Calculated properties

| Compound | Symmetry | Theory | μs (repulsion due to spin fluctuations) |
|---|---|---|---|
| Sc₃O₂S₂ | R3̄m | LDA | 0.16 |